DFT results

the Mg-Au-Ga compound MgAu2Ga in #194 (crystal structure from r2SCAN) was studied in r2SCAN + Boltzmann transport with a constant mean free path (remark: this method missed its lab check; so anisotropic that a polycrystal's value can lie far from the mean), where its apparent carrier density from the size of the mean Hall coefficient at 295 K equals 2.03 ×10²² cm⁻³ and its Hall mobility at 295 K per nm of mean free path equals 2.18 cm²/(V s).
Within r2SCAN + SOC + Boltzmann transport with a constant mean free path, the Ba-Cd-Bi compound Ba2Cd3Bi4 in #64 (after r2SCAN structural relaxation, unit cell with a < c < b) (remark: the same calculation in r2SCAN missed its lab check; without dispersion, so weakly bound layers or chains may lie too far apart; the mean Hall coefficient's sign depends on the scattering that is assumed; may not be converged; so anisotropic that a polycrystal's value can lie far from the mean) is found to have an apparent carrier density from the size of the mean Hall coefficient at 295 K of 0.513 ×10²² cm⁻³ and a Hall mobility at 295 K per nm of mean free path of 2.52 cm²/(V s).
Within PBEsol + Boltzmann transport with a constant mean free path, rock-salt yttrium monosulfide (crystal structure from r2SCAN) (remark: the same calculation in r2SCAN missed its lab check) is found to have an apparent carrier density from the size of the mean Hall coefficient at 295 K of 2.99 ×10²² cm⁻³ and a Hall mobility at 295 K per nm of mean free path of 2.09 cm²/(V s).
barium aluminum silicide (BaAl2Si2) in #139 (crystal structure from r2SCAN) was studied in LAK + Boltzmann transport with a constant mean free path (remark: the same calculation in r2SCAN missed its lab check), where its apparent carrier density from the size of the mean Hall coefficient at 295 K equals 0.538 ×10²² cm⁻³ and its Hall mobility at 295 K per nm of mean free path equals 2.58 cm²/(V s).
the La-Mg-Ir compound La4MgIr in #216 (crystal structure from r2SCAN) was studied in r2SCAN + SOC + Boltzmann transport with a constant mean free path (remark: the same calculation in r2SCAN missed its lab check), where its apparent carrier density from the size of the mean Hall coefficient at 295 K equals 1.29 ×10²² cm⁻³ and its Hall mobility at 295 K per nm of mean free path equals 1.00 cm²/(V s).
ZrIrSn in P-62c (r2SCAN structure) was studied in r2SCAN + Boltzmann transport with a constant mean free path (remark: this method missed its lab check; so anisotropic that a polycrystal's value can lie far from the mean), where its apparent carrier density from the size of the mean Hall coefficient at 295 K equals 0.493 ×10²² cm⁻³ and its Hall mobility at 295 K per nm of mean free path equals 3.35 cm²/(V s).
pyrite-type copper diselenide (crystal structure from r2SCAN) was studied in HSE06 + Boltzmann transport with a constant mean free path (remark: the same calculation in r2SCAN missed its lab check), where its apparent carrier density from the size of the mean Hall coefficient at 295 K equals 2.96 ×10²² cm⁻³ and its Hall mobility at 295 K per nm of mean free path equals 1.38 cm²/(V s).
Within r2SCAN + SOC + Boltzmann transport with a constant mean free path, rock-salt yttrium phosphide (crystal structure from r2SCAN) (remark: the same calculation in r2SCAN missed its lab check) is found to have an apparent carrier density from the size of the mean Hall coefficient at 295 K of 0.343 ×10²² cm⁻³ and a Hall mobility at 295 K per nm of mean free path of 1.75 cm²/(V s).
Within LAK + Boltzmann transport with a constant mean free path, ruthenium aluminum boride (Ru3Al2B2) in #65 (at the r2SCAN equilibrium geometry, lattice constants ordered c < a < b) (remark: the same calculation in r2SCAN missed its lab check) is found to have an apparent carrier density from the size of the mean Hall coefficient at 295 K of 23.8 ×10²² cm⁻³ and a Hall mobility at 295 K per nm of mean free path of 0.176 cm²/(V s).
IrCuAl2 in Cmme (r2SCAN structure, axes a < c < b) was studied in r2SCAN + Boltzmann transport with a constant mean free path (remark: this method missed its lab check; the bands' parts of the mean Hall coefficient nearly cancel, so unequal scattering could change even its sign; so anisotropic that a polycrystal's value can lie far from the mean), where its apparent carrier density from the size of the mean Hall coefficient at 295 K equals 1.89 ×10²² cm⁻³ and its Hall mobility at 295 K per nm of mean free path equals 0.439 cm²/(V s).
Within r2SCAN + SOC + Boltzmann transport with a constant mean free path, tantalum nickel phosphide (TaNiP2) in #62 (geometry optimized at the r²SCAN level, axis convention b < a < c) (remark: the same calculation in r2SCAN missed its lab check) is found to have an apparent carrier density from the size of the mean Hall coefficient at 295 K of 1.01 ×10²² cm⁻³ and a Hall mobility at 295 K per nm of mean free path of 2.30 cm²/(V s).
the K-Sn-Bi compound K2SnBi in #57 (at the r2SCAN equilibrium geometry, lattice constants ordered c < a < b) was studied in r2SCAN + SOC + Boltzmann transport with a constant mean free path (remark: the same calculation in r2SCAN missed its lab check; without dispersion, so weakly bound layers or chains may lie too far apart; so anisotropic that a polycrystal's value can lie far from the mean), where its apparent carrier density from the size of the mean Hall coefficient at 295 K equals 0.0318 ×10²² cm⁻³.
Within HSE06 + Boltzmann transport with a constant mean free path, CsCl-type RuGa (crystal structure from r2SCAN) (remark: the same calculation in r2SCAN missed its lab check) is found to have an apparent carrier density from the size of the mean Hall coefficient at 295 K of 3.59 ×10²² cm⁻³ and a Hall mobility at 295 K per nm of mean free path of 2.80 cm²/(V s).
nickel hydride in #225 (crystal structure from r2SCAN) was studied in LAK + Boltzmann transport with a constant mean free path (remark: the same calculation in r2SCAN missed its lab check), where its apparent carrier density from the size of the mean Hall coefficient at 295 K equals 27.6 ×10²² cm⁻³ and its Hall mobility at 295 K per nm of mean free path equals 0.325 cm²/(V s).
the Ca-Zn compound CaZn5 in #191 (crystal structure from r2SCAN) was studied in LAK + Boltzmann transport with a constant mean free path (remark: the same calculation in r2SCAN missed its lab check), where its apparent carrier density from the size of the mean Hall coefficient at 295 K equals 4.62 ×10²² cm⁻³ and its Hall mobility at 295 K per nm of mean free path equals 1.11 cm²/(V s).
the K-Au-Sn compound KAu3Sn3 in #59 (relaxed using the r2SCAN functional, a the shortest axis and c the longest) was studied in r2SCAN + SOC + Boltzmann transport with a constant mean free path (remark: the same calculation in r2SCAN missed its lab check), where its apparent carrier density from the size of the mean Hall coefficient at 295 K equals 7.76 ×10²² cm⁻³ and its Hall mobility at 295 K per nm of mean free path equals 0.372 cm²/(V s).
calcium nickel boride (CaNi12B6) in #166 (crystal structure from r2SCAN) was studied in LAK + Boltzmann transport with a constant mean free path (remark: the same calculation in r2SCAN missed its lab check), where its apparent carrier density from the size of the mean Hall coefficient at 295 K equals 11.3 ×10²² cm⁻³ and its Hall mobility at 295 K per nm of mean free path equals 0.390 cm²/(V s).
titanium ruthenium germanide (TiRuGe) in #46 (at the r2SCAN equilibrium geometry, lattice constants ordered c < a < b) was studied in LAK + Boltzmann transport with a constant mean free path (remark: the same calculation in r2SCAN missed its lab check; so anisotropic that a polycrystal's value can lie far from the mean), where its apparent carrier density from the size of the mean Hall coefficient at 295 K equals 2.42 ×10²² cm⁻³ and its Hall mobility at 295 K per nm of mean free path equals 0.584 cm²/(V s).
Within HSE06 + Boltzmann transport with a constant mean free path, hafnium diphosphide in #62 (geometry optimized at the r²SCAN level, axis convention b < a < c) (remark: the same calculation in r2SCAN missed its lab check; the mean Hall coefficient's sign depends on the scattering that is assumed; so anisotropic that a polycrystal's value can lie far from the mean) is found to have an apparent carrier density from the size of the mean Hall coefficient at 295 K of 1.03 ×10²² cm⁻³ and a Hall mobility at 295 K per nm of mean free path of 0.908 cm²/(V s).
Within r2SCAN + Boltzmann transport with a constant mean free path, orthorhombic copper(II) sulfide in #63 (relaxed using the r2SCAN functional, a the shortest axis and c the longest) (remark: this method missed its lab check; so anisotropic that a polycrystal's value can lie far from the mean) is found to have an apparent carrier density from the size of the mean Hall coefficient at 295 K of 1.32 ×10²² cm⁻³ and a Hall mobility at 295 K per nm of mean free path of 2.16 cm²/(V s).
Within HSE06 + Boltzmann transport with a constant mean free path, MgAl2Si2 in P-3m1 (r2SCAN structure) (remark: the same calculation in r2SCAN missed its lab check) is found to have an apparent carrier density from the size of the mean Hall coefficient at 295 K of 0.270 ×10²² cm⁻³ and a Hall mobility at 295 K per nm of mean free path of 2.51 cm²/(V s).
Within PBEsol + Boltzmann transport with a constant mean free path, hafnium copper germanide (HfCuGe2) in #129 (crystal structure from r2SCAN) (remark: the same calculation in r2SCAN missed its lab check) is found to have an apparent carrier density from the size of the mean Hall coefficient at 295 K of 1.32 ×10²² cm⁻³ and a Hall mobility at 295 K per nm of mean free path of 3.39 cm²/(V s).
Within HSE06 + Boltzmann transport with a constant mean free path, KCu2Se2 in I4/mmm (r2SCAN structure) (remark: the same calculation in r2SCAN missed its lab check; so anisotropic that a polycrystal's value can lie far from the mean) is found to have an apparent carrier density from the size of the mean Hall coefficient at 295 K of 1.86 ×10²² cm⁻³ and a Hall mobility at 295 K per nm of mean free path of 1.35 cm²/(V s).
Within LAK + Boltzmann transport with a constant mean free path, C15 NaPt2 in #227 (crystal structure from r2SCAN) (remark: the same calculation in r2SCAN missed its lab check) is found to have an apparent carrier density from the size of the mean Hall coefficient at 295 K of 3.48 ×10²² cm⁻³ and a Hall mobility at 295 K per nm of mean free path of 1.37 cm²/(V s).
Nb3Al2N in P4132 (r2SCAN structure) was studied in r2SCAN + Boltzmann transport with a constant mean free path (remark: this method missed its lab check), where its apparent carrier density from the size of the mean Hall coefficient at 295 K equals 0.463 ×10²² cm⁻³ and its Hall mobility at 295 K per nm of mean free path equals 3.64 cm²/(V s).
the Sr-Al compound Sr5Al9 in #166 (crystal structure from r2SCAN) was studied in r2SCAN + Boltzmann transport with a constant mean free path (remark: this method missed its lab check; so anisotropic that a polycrystal's value can lie far from the mean), where its apparent carrier density from the size of the mean Hall coefficient at 295 K equals 1.20 ×10²² cm⁻³ and its Hall mobility at 295 K per nm of mean free path equals 2.03 cm²/(V s).
Within PBEsol + Boltzmann transport with a constant mean free path, scandium ruthenium phosphide (Sc2Ru12P7) in #174 (crystal structure from r2SCAN) (remark: the same calculation in r2SCAN missed its lab check; so anisotropic that a polycrystal's value can lie far from the mean) is found to have an apparent carrier density from the size of the mean Hall coefficient at 295 K of 1.69 ×10²² cm⁻³ and a Hall mobility at 295 K per nm of mean free path of 1.40 cm²/(V s).
Within PBEsol + Boltzmann transport with a constant mean free path, the Ca-Rh-In compound CaRhIn in #62 (geometry optimized at the r²SCAN level, axis convention b < a < c) (remark: the same calculation in r2SCAN missed its lab check) is found to have an apparent carrier density from the size of the mean Hall coefficient at 295 K of 1.94 ×10²² cm⁻³ and a Hall mobility at 295 K per nm of mean free path of 2.10 cm²/(V s).
Within r2SCAN + SOC + Boltzmann transport with a constant mean free path, beta-LiSn (crystal structure from r2SCAN) (remark: the same calculation in r2SCAN missed its lab check) is found to have an apparent carrier density from the size of the mean Hall coefficient at 295 K of 1.46 ×10²² cm⁻³ and a Hall mobility at 295 K per nm of mean free path of 2.08 cm²/(V s).
the Li-Ag-Al compound Li2AgAl in #216 (crystal structure from r2SCAN) was studied in PBEsol + Boltzmann transport with a constant mean free path (remark: the same calculation in r2SCAN missed its lab check), where its apparent carrier density from the size of the mean Hall coefficient at 295 K equals 10.2 ×10²² cm⁻³ and its Hall mobility at 295 K per nm of mean free path equals 0.688 cm²/(V s).
Within PBEsol + Boltzmann transport with a constant mean free path, the Lu-Pd-Ga compound LuPdGa2 in #63 (after r2SCAN structural relaxation, unit cell with a < c < b) (remark: the same calculation in r2SCAN missed its lab check) is found to have an apparent carrier density from the size of the mean Hall coefficient at 295 K of 1.43 ×10²² cm⁻³ and a Hall mobility at 295 K per nm of mean free path of 2.84 cm²/(V s).
Within r2SCAN + Boltzmann transport with a constant mean free path, calcium copper phosphide (Ca2Cu6P5) in #139 (crystal structure from r2SCAN) (remark: this method missed its lab check) is found to have an apparent carrier density from the size of the mean Hall coefficient at 295 K of 0.741 ×10²² cm⁻³ and a Hall mobility at 295 K per nm of mean free path of 2.72 cm²/(V s).